Simulation summary

Q: What does rVV10 give for Hf$_2$TaWS$_8$ (#156)?
A: The incompressibility is 44 GPa.

Q: What does DFT-r2SCAN give for Ca$_3$YNP$_2$ (#71)?
A: The incompressibility is 73 GPa.

Task: estimate the PET-OMat-S (machine-learned potential) result for Sc$_4$Ru$_3$Pd (#65).
Answer: incompressibility 132 GPa

Q: What does PET-OMAD-S (machine-learned potential) give for Cs2CuAuI6 (I4/mmm)?
A: The incompressibility is 12 GPa.

Q: What does PET-OMat-S (machine-learned potential) give for K$_2$NiH$_4$ (#139)?
A: The incompressibility is 15 GPa.

Task: estimate the PET-OMat-S (machine-learned potential) result for CrNiSn (#216) (remark: not the ground state).
Answer: incompressibility 75 GPa

Task: estimate the PET-MAD-S 1.6 (machine-learned potential) result for Nb$_3$Zr$_2$W$_3$ (#71).
Answer: incompressibility 145 GPa

Task: estimate the DFT-PBEsol result for Ag$_2$CuAu$_9$ (#12).
Answer: incompressibility 163 GPa